{"compound": "0.781 at.% Ti-substituted Ge (Fd-3m, impurity density 3.4×10²⁰ cm⁻³)", "system": "periodic array of neutral dopants, at the undoped r2SCAN lattice, no spin-orbit coupling, conduction band edge taken at L", "method": "TASK on r2SCAN geometries", "remark": "not checked against measurements", "mean energy of the Ti d level in the conduction band (above the valence band edge) [eV]": 1.07, "bottom of the Ti d level in the conduction band (above the valence band edge) [eV]": 0.74, "top of the Ti d level in the conduction band (above the valence band edge) [eV]": 1.88, "filling of the Ti d level in the conduction band [%]": 0.0, "share on Ti of the Ti d level in the conduction band [%]": 64}
{"compound": "gas-phase reaction Ga(CF3)Cl2 → Ga(CF3)Cl + Cl", "method": "a collision-limit estimate on ωB97M(2)//PBE0-D3(BJ)", "remark": "not checked against measurements", "log10 of an upper bound on the high-pressure rate constant in s⁻¹ (200 °C)": -28.3, "log10 of an upper bound on the high-pressure rate constant in s⁻¹ (300 °C)": -20.3, "log10 of an upper bound on the high-pressure rate constant in s⁻¹ (400 °C)": -14.8}
{"compound": "a-In-Zn-O (cation ratio In:Zn = 1:5)", "system": "O atom (neighbours Zn at 1.97 Å (which has 4 O), Zn at 2.01 Å (5 O), Zn at 2.01 Å (4 O), In at 2.21 Å (5 O)), defect-free, quenched sample 4, 1 eV broadening, energy scale calibrated to ZnO's measured peak", "method": "r2SCAN with half a core hole", "remark": "not checked against measurements; a learned potential made the glass", "peak cross-section of the O K-edge absorption (1st of 2 peaks) [Mb]": 1.00, "peak cross-section of the O K-edge absorption (2nd of 2 peaks) [Mb]": 0.83}
{"compound": "4H-CSi", "space_group": "P6_3mc", "system": "O_C-C_Si associate, 4H polytype, charge +1, spin 1/2, on the hexagonal site of C and the quasi-cubic site of Si, about Cs symmetry, nucleus: Si with 4 C at 1.88 to 1.91 Å, 2.68 Å from the atom with the most spin", "method": "r2SCAN on HSE06 geometries", "net spin on the atom (in its Voronoi cell) [electrons]": 0.035}
{"compound": "reaction SiCl4* → SiCl3* + Cl* on Si-terminated PtSi(011) (axes b < a < c) precovered with 3.8 PF3 per nm²", "system": "1.58 nm² cell", "method": "r2SCAN+rVV10//rev-vdW-DF2", "remark": "the same calculation in rev-vdW-DF2 missed its lab check on clean surfaces' barriers; the layer has a lower arrangement that the search missed; the barrier may be too high, as the path starts above the reactants' lowest state; the surface itself rearranges; the layer rearranges into a higher form than its reference, and a lower one may exist", "activation barrier from the adsorbed reactant [eV]": 1.22, "energy of the transition state relative to the gas-phase reactant [eV]": 0.79}
{"compound": "polar orthorhombic (Pca21) Hf0.25Zr0.75O2 with Ca on 3.12% of the cation sites and compensating vacancies on 1.56% of the O sites", "system": "stress-free, one quasi-random Zr24Hf7CaO63 cell, uniform polarization reversal with oxygen crossing the cation planes, through Pbcm", "method": "DFT (r2SCAN)", "remark": "the same calculation in r2SCAN+rVV10 missed its lab check; real films switch at far lower fields", "intrinsic coercive field from the path's steepest slope (forward) [MV/cm]": 16.1, "intrinsic coercive field from the path's steepest slope (backward) [MV/cm]": 16.3}
{"compound": "reaction MoO2(acac)2* → MoO(acac)2* + O* on Mo(321)", "system": "acac: acetylacetonate", "method": "RPBE//rev-vdW-DF2", "remark": "this method puts whole depositions too far uphill", "reaction energy (each species adsorbed separately) [eV]": -0.81}
{"compound": "Ru(Me-amd)2(CO)2 adsorbed on Ru(0001) precovered with 23.9 B per nm²", "system": "1.59 nm² cell, Me-amd: N,N'-dimethylacetamidinate", "method": "r2SCAN+rVV10//rev-vdW-DF2", "remark": "the same calculation in rev-vdW-DF2 missed its lab check on clean surfaces; the surface itself rearranges; the search may have missed a lower arrangement of the layer; the clean surface was searched harder than the layer; it binds differently on the clean surface", "change in adsorption energy from the clean surface (positive if weaker) [eV]": 2.40}
{"compound": "tetragonal BaTiO3", "space_group": "P4mm", "system": "vanadium (V, which isn't a vacancy) on Ti's site", "method": "DD-RSH-CAM", "remark": "the perfect host is probably unstable at 0 K; a charge may not be stable; this method missed its lab check on levels", "zero phonon line (hole capture at charge -1) [eV]": 2.36, "relaxation energy (hole capture at charge -1) [eV]": 1.46, "mean phonon energy (hole capture at charge -1) [meV]": 75, "lower bound on the Huang Rhys factor (hole capture at charge -1)": 19.5, "classical barrier to nonradiative capture (hole capture at charge -1) [eV]": 0.14, "emission peak if radiative (hole capture at charge -1) [eV]": 0.89}
{"compound": "a-In-Ga-O (cation ratio In:Ga = 2:1)", "system": "Ga atom (bonded to 5 O; 3.45 Å from the defect) at an O vacancy (charge +2; the missing O was bonded to 2 In and 1 Ga; nearest metals In at 2.0 Å, In at 2.1 Å, Ga at 2.4 Å, In at 2.9 Å and Ga at 3.4 Å)", "method": "DFT (r2SCAN)", "remark": "not checked against measurements; a learned potential made the glass; includes a lasting rearrangement of the glass; without the cell's charged background, about 0.2 eV higher per unit of positive charge; with the core hole its sign may differ", "initial-state Ga 1s binding-energy shift (relative to its element's mean in the defect-free film) [eV]": -0.20, "initial-state Ga 1s binding-energy shift (relative to the same atom without the defect) [eV]": -0.13}
{"compound": "NTa2", "space_group": "P-31m", "system": "C_i center, most stable site, C takes a site of N and pushes that atom out, C next to 6 Ta, host N displaced off the lattice sites, C taken from diamond", "method": "DFT (r2SCAN)", "remark": "not checked against measurements; the lowest interstitial has a host atom off its site, which may take a high barrier to reach; in the undisturbed crystal it would dissolve less, bind to vacancies more strongly and perhaps move faster", "solution energy (without zero-point energy) [eV]": -0.35}
{"compound": "atomic H adsorbed on Al/Sc-terminated Al3Sc(111) precovered with 8.6 Br per nm²", "system": "1.16 nm² cell", "method": "RPBE//rev-vdW-DF2", "remark": "the same calculation in rev-vdW-DF2 missed its lab check on clean surfaces", "formation energy (against H2(g)) [eV]": -0.09, "change in adsorption energy from the clean surface (positive if weaker) [eV]": 0.21}
{"compound": "rhombohedral Bi2Se3", "space_group": "R-3m", "system": "Y_Bi center", "method": "DD-RSH-CAM", "distance from the Y atom to its nearest neighbour, Se (charge 0) [Å]": 2.84, "displacement of the Y atom from the lattice site (charge 0) [Å]": 0.15}
{"compound": "reaction Al(CH3CH(CH2)CH3)2(iPr-amd)* → Al(CH3CH(CH2)CH3)(iPr-amd)* + CH3CH(CH2)CH3* on Al-terminated NiAl(100)", "system": "iPr-amd: N,N'-diisopropylacetamidinate", "method": "RPBE//rev-vdW-DF2", "energy of the transition state relative to the gas-phase reactant [eV]": 1.54}
{"compound": "Fe cluster with 5 atoms on Pt(111)", "system": "lowest flat-lying form", "method": "r2SCAN+rVV10", "remark": "includes a change of the slab's own moment", "shortest Fe-Fe distance within the cluster [Å]": 2.51, "shortest distance to a surface Pt atom [Å]": 2.43, "net Bader charge on the cluster [e]": 2.70, "net Hirshfeld spin moment on the cluster [μB]": 17.8, "adhesion energy against the free cluster frozen in this shape (positive if bound) [eV]": 15.65}
{"compound": "H interstitial defect in the vicinity of the orthorhombic HfO2(100)/a-SiO2 interface", "system": "1.5 Å into the amorphous SiO2 from interface 2, bonded to 1 O at charge +1, bonded to 1 Hf + 1 Si at charge -1", "method": "hybrid DFT (HSE06)", "remark": "one site in one model; the H stays a proton, with its electrons on the stack's own atoms", "net spin moment (charge state 0) [μB]": 1, "length of the H atom's shortest bond, to O (charge state 0) [Å]": 0.963, "intrinsic atomic orbital (IAO) charge of the H atom (charge state 0) [e]": 0.38, "largest Hirshfeld spin of one atom, on Si (charge state 0) [μB]": 0.57}